| crystal | space group | system | method | result |
|---|---|---|---|---|
| rhombohedral In2Ga2AlAs5 | R3m, No. 160 | neutral Ga antisite on the In site (site 1 of 2), 40-atom cell | PBE0 | calculated widest gap near the Fermi level 1.532 eV; calculated gap between filled and empty levels 1.532 eV |
| monoclinic BaB2S4 | Cc, No. 9 | neutral B antisite on the S site (site 1 of 4), 28-atom cell | HSE06@PBE | calculated widest gap near the Fermi level 1.271 eV; calculated gap between filled and empty levels 1.227 eV; net spin moment of the cell 1 μB; largest spin moment on one atom 0.106 μB |
| rhombohedral In2GaAlO6 | R3, No. 146 | Sn-on-Ga substitution, 1 in 4 | mBJ | calculated widest gap near the Fermi level 3.354 eV; calculated gap between filled and empty levels 0.000 eV |
| monoclinic Si2GeN4 | P21/m, No. 11 | - | PBE0@PBE | calculated widest gap near the Fermi level 6.139 eV; calculated gap between filled and empty levels 6.139 eV |
| monoclinic InAl5N6 | Cm, No. 8 | neutral Al vacancy (site 1 of 5), 36-atom cell | HSE03 | calculated widest gap near the Fermi level 1.797 eV; calculated gap between filled and empty levels 0.548 eV; net spin moment of the cell 3 μB; largest spin moment on one atom 0.490 μB |
| rhombohedral ScZnInO4 | R3m, No. 160 | F-on-O substitution (next to 1 Sc and 3 Zn), 1 in 16 | DFT-PBEsol | calculated widest gap near the Fermi level 1.690 eV; calculated gap between filled and empty levels 0.000 eV |
| monoclinic BiSb3Se2Te4 | Cm, No. 8 | neutral Te vacancy (site 3 of 4), 30-atom cell | HSE06@PBE | calculated widest gap near the Fermi level 0.364 eV; calculated gap between filled and empty levels 0.364 eV |
| tetragonal ordered Cs0.5K0.5F | P4/mmm, No. 123 | Tl-on-Cs substitution, 1 in 8 | HSE06@PBE | calculated widest gap near the Fermi level 5.932 eV; calculated gap between filled and empty levels 5.932 eV |